formula & system & functional & remark & result \\
\hline
a free-standing (100) film of 6 cation layers cut from polar orthorhombic (Pca21) HfO2 & polar axis c, with 2 HCl taken up on each face per 25 Å² cell & HSE06 on r2SCAN+rVV10 geometries & not checked against measurements; sensitive to the arrangement of H & magnitude of the vacuum-level offset between the two faces 0.00 eV; ionization energy shift with respect to the bare film (referenced to the bulk band edge, average of both faces) 0.78 eV \\
a free-standing (110) film of 6 cation layers cut from tetragonal (P42/nmc) Hf0.5Zr0.5O2 & indexed on a 3.6 × 3.6 × 5.2 Å cell, Hf and Zr in alternate planes, with 1 × (O replaced by NH) on each face per 26 Å² cell & HSE06 on r2SCAN+rVV10 geometries & not checked against measurements; it may have no barrier to the lower form; sensitive to the arrangement of H; only metastable & magnitude of the vacuum-level offset between the two faces 0.01 eV; ionization energy shift with respect to the bare film (referenced to the bulk band edge, average of both faces) -1.17 eV \\
a free-standing (110) film of 8 cation layers cut from monoclinic (P21/c) ZrO2 & with 3 × (O replaced by NH) on each face per 39 Å² cell & PBEsol on r2SCAN+rVV10 geometries & not checked against measurements; sensitive to the arrangement of H & magnitude of the vacuum-level offset between the two faces 0.00 eV \\
a free-standing (100) film of 6 cation layers cut from rutile (P42/mnm) SnO2 & 2×1 cell, with 2 × (O replaced by NH) on each face per 30 Å² cell & LDA on r2SCAN+rVV10 geometries & not checked against measurements; sensitive to the arrangement of H & magnitude of the vacuum-level offset between the two faces 0.99 eV \\
free-standing β-Ga$_2$O$_3$ (010) slab (C2/m phase) with 10 cation layers & H$_2$O adsorbed on both surfaces at 4 per 69 Å² each, indexed to lattice parameters 12.2, 3.0 and 5.8 Å & LDA on r2SCAN+rVV10 geometries & not checked against measurements; sensitive to the arrangement of H & magnitude of the vacuum-level offset between the two faces 0.00 eV \\
free-standing θ-Al$_2$O$_3$(001) slab (C2/m) with 6 cation layers & orientation referred to a 11.8 Å × 2.9 Å × 5.6 Å cell, 2×1 periodic cell, after adsorption of 5 H$_2$O per 34 Å² on each face & PBEsol on r2SCAN+rVV10 geometries & not checked against measurements; some molecules are loosely bound and turn easily; sensitive to the arrangement of H & magnitude of the vacuum-level offset between the two faces 0.01 eV \\
freestanding (110)-oriented rutile TiO$_2$ (P42/mnm) film 4 cation layers thick & both faces substituted, each with 2 × (NH instead of O) per 38 Å², 2×1 cell & LDA on r2SCAN+rVV10 geometries & not checked against measurements; sensitive to the arrangement of H & magnitude of the vacuum-level offset between the two faces 0.00 eV \\